(1 0 0)-oriented orthorhombic LiSrBi surface (Pnma, No. 62), 12.1 Å slab | WC (remark: doubtful: it includes the strain energy of another functional's geometry) | surface energy 0.85 J/m^2